formula, symmetry, method, V/N [Å³ per atom]
SiGe7, P3m1, DFT (LDA), 22.2